Compound; Space group; System; Method; Remark; Formation energy per atom [eV/atom]; measured
cubic SnAg2Pd; Fm-3m; -; PET-OMat-S (machine-learned potential); -; -0.10; -
orthorhombic InAl3N4; Amm2; Ima2 configuration; SevenNet-l3i5+D3(BJ) (machine-learned potential); -; -1.07; -
monoclinic NbTaC2; C2/m; C2/m configuration; PET-MAD-S 1.6 (machine-learned potential); -; -0.72; -
In2Ga2P3Sb; Cm; -; GGA-PBE; -; -0.23; -
orthorhombic Pb3Mg2S4Se; Imm2; -; rev-vdW-DF2; doubtful: it includes the strain energy of another functional's geometry; -0.90; -
hexagonal Al3PdNiY; P6_3/mmc; -; GGA-PBEsol; -; -0.75; -
orthorhombic Hf2GeSiO8; Pmmm; -; GGA-PBE; -; -2.70; -
SnGeSi2O8; Amm2; -; SevenNet-0 (machine-learned potential); -; -2.01; -
trigonal Al10MoW; P312; -; GGA-PBEsol; doubtful: it includes the strain energy of another functional's geometry; -0.20; -
monoclinic InSb3Se2Te4; Pm; -; GGA-PBE; doubtful: it includes the strain energy of another functional's geometry; -0.21; -
orthorhombic InGaAsSb; Pmm2; -; PBEsol+D3(BJ); doubtful: it includes the strain energy of another functional's geometry; -0.05; -
trigonal GaInP2; P3m1; -; LDA; -; -0.28; -
δ-gallium sesquioxide; -; -; LDA; doubtful: it includes the strain energy of another functional's geometry; -2.12; Ga2O3 (C2/m): formation enthalpy = -1079 kJ/mol
monoclinic Pt8GeSi7; Cm; -; GGA-PBE; doubtful: it includes the strain energy of another functional's geometry; -0.61; -
AuFeP; P-62m; -; LDA; doubtful: it includes the strain energy of another functional's geometry; 0.35; -
Ruddlesden–Popper Mn2Ca3O7; Cmc2_1; -; PBE+U; -; -2.66; -
NbSnS4; P2/m; -; optB88-vdW; doubtful: it includes the strain energy of another functional's geometry; -0.76; -
orthorhombic TiSnPb2O6; Pmm2; -; r²SCAN; doubtful: it includes the strain energy of another functional's geometry; -2.08; -
tetragonal CaSrO2; P4/mmm; -; r²SCAN; doubtful: it includes the strain energy of another functional's geometry; -3.08; -
Mn2PCl; P3m1; -; r²SCAN; doubtful: it includes the strain energy of another functional's geometry; -0.57; -
orthorhombic IrTi2TaO8; Pmmm; -; LDA; doubtful: it includes the strain energy of another functional's geometry; -2.77; -
monoclinic NbVC; P2/m; -; GGA-PBE; doubtful: it includes the strain energy of another functional's geometry; -0.49; -
orthorhombic NiFe2Zr2Si4; Cmce; -; GGA-PBE; -; -0.72; -
SnGeTe4; Cmmm; -; GGA-PBEsol; doubtful: it includes the strain energy of another functional's geometry; 0.19; -
monoclinic Ag2CuTeS3Br; Cm; -; GGA-PBEsol; -; -0.18; -
monoclinic V2CaF10; C2; -; PBE+U; -; -3.33; -
rhombohedral ZnBaSeTe; R3m; -; GGA-PBEsol; -; -0.93; -
GaAlNSb; P-6m2; -; PET-OMAD-S (machine-learned potential); -; 0.73; -
hexagonal LaH2F; P6/mmm; -; GGA-PBEsol; -; -1.66; -
tetragonal WMoO6; P4mm; -; GGA-PBE; -; -2.04; -
V2AsP7; Cc; -; GGA-PBE; -; -0.31; -
hexagonal Co3Ti3GeSi2; P-62m; -; PW91; doubtful: it includes the strain energy of another functional's geometry; -0.69; -